DFT results

## TaMoSi2P2 (No. 99)
AM05 results
volume: 14.3 Å³ per atom

## Ca2NbN3 (No. 15)
DFT-r2SCAN results
volume: 15.4 Å³ per atom